Computed values

A C atom (in C4H12NO3Si; bonded to 3 H and N) of the adsorbed product of the step O-SiMe2(NMe2)* + O3 → O-SiMe2(NMeCH2-OOOH)* (earlier: SiMe2(NMe2)2 binds at O-H and loses NMe2 as HNMe2) on α-cristobalite SiO₂(101) slab with single (Q3) silanols at a coverage of 4.9 nm⁻² (coverage 0.61 per nm²) was studied in PBEsol ΔSCF on r²SCAN+rVV10 geometries (remark: its lab check passed, but had no case like this; the product may have lower forms), where its core-level C 1s binding energy (from the vacuum level of the adsorbate-free surface, calibrated to one measured line) equals 291.46 eV.